| compound | system | theory | remark | ε∞,⊥ | εzz^∞ (z ∥ c) |
|---|---|---|---|---|---|
| wurtzite ZnO alloyed with Sr at 16.7% of the cation sites | σ = 0, single SQS configuration, Zn40Sr8O48 | r2SCAN meta-GGA | the same calculation in r2SCAN+rVV10 missed its lab check | 4.12 | 4.14 |
| wurtzite AlN with Ca on 16.7% of the cation sites and Ti on 16.7% of the cation sites | (0001) film at -3% biaxial strain, one quasi-random Al32Ca8Ti8N48 cell | r²SCAN+rVV10 | this method missed its lab check | 5.16 | 5.36 |
| Ca/Zr co-substituted wurtzite AlN with cation-site fractions of 25% Ca and 25% Zr | σ = 0, single SQS configuration, Al24Ca12Zr12N48 | DFT-LDA | the same calculation in r2SCAN+rVV10 missed its lab check | 5.96 | 6.20 |
| wurtzite Ga0.75Sc0.25N alloyed with In at 8.33% of the cation sites | σ = 0, single SQS configuration, Ga32Sc12In4N48 | DFT-LDA | the same calculation in r2SCAN+rVV10 missed its lab check | 6.16 | 6.37 |
| wurtzite GaN alloyed with B at 16.7% of the cation sites | (0001) film, biaxial strain ε = -2%, one quasi-random cation arrangement in a Ga40B8N48 cell | r2SCAN meta-GGA | the same calculation in r2SCAN+rVV10 missed its lab check | 5.21 | 5.64 |
| wurtzite Zn0.67Mg0.33O with Ga on 12.5% of the cation sites and compensating vacancies on 6.25% of the cation sites | stress-free, one quasi-random Zn23Mg16Ga6O48 cell | HSE06 hybrid DFT | the same calculation in r2SCAN+rVV10 missed its lab check | 3.21 | 3.26 |
| wurtzite Zn0.67Mg0.33O with Ca on 4.17% of the cation sites | stress-free, one quasi-random Zn30Mg16Ca2O48 cell | r2SCAN meta-GGA | the same calculation in r2SCAN+rVV10 missed its lab check | 3.59 | 3.66 |
| wurtzite AlN alloyed with Gd at 33.3% of the cation sites | (0001) film, biaxial strain ε = +2%, one quasi-random cation arrangement in an Al32Gd16N48 cell | DFT-LDA | the same calculation in r2SCAN+rVV10 missed its lab check | 5.91 | 5.97 |
| Mg/Zr co-substituted wurtzite AlN with cation-site fractions of 8.33% Mg and 8.33% Zr | σ = 0, single SQS configuration, Al40Mg4Zr4N48 | DFT (PBEsol) | the same calculation in r2SCAN+rVV10 missed its lab check | 4.98 | 5.28 |
| wurtzite Al0.75Sc0.25N alloyed with La at 8.33% of the cation sites | (0001) film, biaxial strain ε = +3%, one quasi-random cation arrangement in an Al32Sc12La4N48 cell | r²SCAN+rVV10 | this method missed its lab check | 5.33 | 5.50 |
| wurtzite AlN with Zn on 4.17% of the cation sites and O on 4.17% of the anion sites | stress-free, one quasi-random Al46Zn2N46O2 cell | r²SCAN+rVV10 | this method missed its lab check | 4.19 | 4.38 |
| wurtzite AlN alloyed with Lu at 33.3% of the cation sites | (0001) film, biaxial strain ε = +2%, one quasi-random cation arrangement in an Al32Lu16N48 cell | DFT (PBEsol) | the same calculation in r2SCAN+rVV10 missed its lab check | 5.50 | 5.78 |
| wurtzite Al0.67Sc0.33N alloyed with B at 16.7% of the cation sites | (0001) film, biaxial strain ε = +3%, one quasi-random cation arrangement in an Al24Sc16B8N48 cell | DFT (PBEsol) | the same calculation in r2SCAN+rVV10 missed its lab check | 5.82 | 6.13 |
| wurtzite AlN:Sc with 33.3% cation substitution and Sc columns running along the c axis | no external stress, supercell composition Al32Sc16N48 | DFT-LDA | the same calculation in r2SCAN+rVV10 missed its lab check | 5.38 | 5.61 |
| wz-AlN | film orientation (0001), biaxial strain ε = +2% | DFT (PBEsol) | the same calculation in r2SCAN+rVV10 missed its lab check | 4.61 | 4.80 |
| wurtzite GaN alloyed with Lu at 8.33% of the cation sites | σ = 0, single SQS configuration, Ga44Lu4N48 | HSE06 hybrid DFT | the same calculation in r2SCAN+rVV10 missed its lab check | 5.20 | 5.34 |
| wurtzite GaN with Y on 8.33% of the cation sites | (0001) film at -2% biaxial strain, one quasi-random Ga44Y4N48 cell | DFT (PBEsol) | the same calculation in r2SCAN+rVV10 missed its lab check | 5.94 | 6.25 |
| wurtzite GaN alloyed with Sc at 16.7% of the cation sites | (0001) film, biaxial strain ε = -1%, one quasi-random cation arrangement in a Ga40Sc8N48 cell | r2SCAN meta-GGA | the same calculation in r2SCAN+rVV10 missed its lab check | 5.52 | 5.73 |
| wurtzite GaN with Ca on 8.33% of the cation sites and Si on 8.33% of the cation sites | (0001) film at -2% biaxial strain, one quasi-random Ga40Ca4Si4N48 cell | r²SCAN+rVV10 | this method missed its lab check | 5.26 | 5.57 |
| w-Zn0.67Mg0.33O with 4.17% Y and 2.08% compensating vacancies on the cation sublattice | σ = 0, single SQS configuration, Zn29Mg16Y2O48 | r²SCAN+rVV10 | this method missed its lab check | 3.62 | 3.68 |
| Zn/Zr co-substituted wurtzite Al0.75Sc0.25N with cation-site fractions of 2.08% Zn and 2.08% Zr | σ = 0, single SQS configuration, Al34Sc12ZrZnN48 | HSE06 hybrid DFT | the same calculation in r2SCAN+rVV10 missed its lab check | 4.69 | 4.89 |
| Zn/Zr co-substituted wurtzite GaN with cation-site fractions of 8.33% Zn and 8.33% Zr | (0001) film, biaxial strain ε = 0%, one quasi-random cation arrangement in a Ga40Zn4Zr4N48 cell | DFT (PBEsol) | the same calculation in r2SCAN+rVV10 missed its lab check | 6.28 | 6.55 |
| B4 Al0.75Sc0.25N with 4.17% As occupancy of the anion site | σ = 0, single SQS configuration, Al36Sc12N46As2 | DFT-LDA | the same calculation in r2SCAN+rVV10 missed its lab check | 5.51 | 5.84 |
| wurtzite Al0.75Sc0.25N alloyed with Ga at 16.7% of the cation sites | σ = 0, single SQS configuration, Al28Sc12Ga8N48 | DFT-LDA | the same calculation in r2SCAN+rVV10 missed its lab check | 5.33 | 5.58 |